Computed values

formula	system	functional	remark	highest temperature of the ALD window (scanned from 50 to 400 °C) [°C]
rhodium deposition on Rh(111) by thermal ALD cycles of an (EtCp)Rh(chd) dose, exposure to O2 and a final H2 step	doses: 10 Pa for 2 s then 100 Pa for 10 s then 100 Pa for 10 s, with 5 s purges, chd: 1,3-cyclohexadiene	a mean-field microkinetic model on r2SCAN+rVV10//rev-vdW-DF2 (worse than guessing on published processes)	this model missed its lab check; the model has no sink for the precursor's carbon, so any that stays limits growth; no sign that the precursor is stable; the slab's lower magnetic state isn't used	400
Ru(COD)(CO)3/O3 thermal ALD process for Ru on Ru(0001)	doses: 10 Pa for 2 s then 100 Pa for 10 s, with 5 s purges, cod: 1,5-cyclooctadiene	a mean-field microkinetic model on optB88-vdW//rev-vdW-DF2 (worse than guessing on published processes)	this model missed its lab check; the model has no sink for the precursor's carbon, so any that stays limits growth; no sign that the precursor is stable; near this end, the cycles swing, perhaps falsely, and their mean is taken	400
thermal ALD of iridium from (1,3-butadiene)(cyclopentadienyl)iridium and H2 on Ir(211)	doses: 10 Pa for 2 s then 100 Pa for 10 s, with 5 s purges	a mean-field microkinetic model on RPBE//rev-vdW-DF2 (worse than guessing on published processes)	this model missed its lab check; every site acts as a step edge in the model; the precursor already loosens a ligand as it lands; the model has no sink for the precursor's carbon, so any that stays limits growth; no sign that the precursor is stable	400
Mo growth on the Mo(110) surface by thermal ALD with HMoCp(CO)3/H2O2 cycles	doses: 10 Pa for 2 s then 100 Pa for 10 s, with 5 s purges	a mean-field microkinetic model on RPBE//rev-vdW-DF2 (worse than guessing on published processes)	this model missed its lab check; the model has no sink for the precursor's carbon, so any that stays limits growth; no sign that the precursor is stable; saturation is unsure, as dense layers rebuild the surface; near this end, growth that counts as self-limited may still rise with the dose	400
thermal ALD of CoSi films on a (100)-oriented, Co/Si-terminated CoSi substrate by successive exposures to Co(1,4-diisopropyl-1,4-diazabutadiene)2, Si2Cl6 and H2	doses: 10 Pa for 2 s then 100 Pa for 10 s then 100 Pa for 10 s, with 5 s purges, iPr-dad: 1,4-diisopropyl-1,4-diazabutadiene	a mean-field microkinetic model on rev-vdW-DF2 (worse than guessing on published processes)	this model missed its lab check; growth from the precursor alone may be false; the model has no sink for the precursor's carbon, so any that stays limits growth; no sign that the precursor is stable; some by-products' volatility is assumed; rests on which adsorbates are assumed to crowd each other; the precursor may go on decomposing, so the real window may end far lower; the film may be impure	325